DFT results

Cd5HgS3TeSe2 (Cm) | r²SCAN0 (remark: doubtful: it includes the strain energy of another functional's geometry) | formation energy referenced to the Cm phases of Cd5HgS3Te3 and Cd5HgS3Se3 10.28 meV per atom